## AlIn5P6 (P-31m, no. 162)
LDA results
remark: doubtful: the cell and its end members may not have kept one structure
formation energy referenced to the P63/mmc phases of AlP and InP: 28.31 meV per atom